{"compound": "amorphous InGaZnO4 quenched at 3 K/ps", "system": "O atom (bonded to 2 Ga and 1 Zn; 2.99 Å from the defect) at an O vacancy (charge 0; the missing O was bonded to 1 Ga and 2 Zn; nearest metals Zn at 1.5 Å, Ga at 1.7 Å, Zn at 1.9 Å, Zn at 3.2 Å and Zn at 3.5 Å)", "method": "HSE06 on r2SCAN geometries", "remark": "such values missed their lab check; a learned potential made the glass", "electric quadrupole coupling constant C_Q of the O-17 nucleus [MHz]": 4.88}
{"compound": "isolated neutral Zn–Zn atom pair", "system": "different orbitals for different spins, lowest state found", "method": "scalar-relativistic r2SCAN", "expectation value of S² at a separation of 0.25 Å": 2.00, "expectation value of S² at a separation of 0.3 Å": 2.00, "expectation value of S² at a separation of 0.35 Å": 2.00, "expectation value of S² at a separation of 0.4 Å": 2.00, "expectation value of S² at a separation of 0.45 Å": 2.00, "expectation value of S² at a separation of 0.5 Å": 2.01}
{"compound": "Zr adatom on the Si-terminated C49 ZrSi2(021) surface", "system": "ideal bulk termination", "method": "GGA-PBEsol", "remark": "the same calculation in r2SCAN missed its lab check on pure metals' adatoms; a lower path may exist; a lower form of the defect may exist; another, rearranged cut of this plane is lower; this ideal face wouldn't be stable in equilibrium", "migration energy barrier transverse to [100] [eV]": 1.85, "sum of formation and migration energies for diffusion across [100], stoichiometric composition at 300 °C [eV]": 3.72}
{"compound": "As in place of one Co atom in the top plane of the ferromagnetic Co(0001) surface", "method": "rev-vdW-DF2", "z(As) − z(top atoms of clean surface) [angstrom]": 0.26, "As offset from the lattice site [angstrom]": 0.26, "minimum As–Co interatomic distance [angstrom]": 2.52, "Bader effective charge of As [e]": -0.34, "change in the slab's magnetic moment [μB]": -2.2, "maximum atomic displacement d_max in the host [angstrom]": 0.04}
{"compound": "zinc- and hafnium-codoped wurtzite AlN, with 25% and 25% of cation sites occupied, respectively", "system": "0 GPa, Al24Zn12Hf12N48 quasirandom supercell, single configuration, one polar domain", "method": "DFT-LDA", "remark": "not checked against measurements", "e33 [C/m2]": 3.16, "e31 [C/m2]": -0.62, "e15 [C/m2]": -0.31, "e31,f [C/m2]": -2.79}
{"compound": "amorphous Al2O3 film surface with an areal OH density of 7.2/nm²", "system": "WCl5 adsorbed on a full inhibitor layer of aniline (bound by aniline + OH* → C6H6N* + H2O; 4.5 per nm²), less one molecule per cell,, supercell area 1.11 nm², p_gas = 10 Pa", "method": "transition-state theory on optB88-vdW//r2SCAN+rVV10", "remark": "not checked against measurements; one patch of a glass that a learned potential made; the slab has a lower form; with estimated vibrations", "log10 of the fractional coverage of physisorbed or chemisorbed intact molecules in equilibrium with the gas at 400 °C, not counting reactions": -7.6}
{"compound": "one Cr atom on free-standing single-layer h-BN with a tetravacancy (one N and its three neighbours) having 6 H-terminated rim atoms, one H each", "system": "at its adsorption site", "method": "r2SCAN+rVV10", "QB(Cr) [e]": 0.11, "Hirshfeld atomic spin moment, Cr [Bohr magnetons]": 5.59, "net spin moment [Bohr magnetons]": 6, "shortest Cr-B distance [angstrom]": 2.75}
{"compound": "α-quartz silicon dioxide", "system": "H interstitial adjacent to a vacant Si site, charge -2, spin 1/2, about C1 symmetry, nucleus: O with 1 Si at 1.64 Å, with the most spin", "method": "r2SCAN on HSE06 geometries", "remark": "in a test radical the isotropic part was over 25% off the all-electron value", "isotropic ¹⁷O hyperfine constant A_iso [MHz]": -98.2, "anisotropic ¹⁷O hyperfine coupling constant b (A∥ = a + 2b) [MHz]": -132}